Simulation summary

Q: What does DFT-r2SCAN give for the S-Bi pair (SGe–BiGe) in germanium-I (at the measured lattice, charge +1, C3v symmetry)?
A: The average S–Ge bond length (3 bonds of the defect S, 64-site supercell, single k-point) is 2.402 angstrom and the net spin magnetic moment is 0 μB.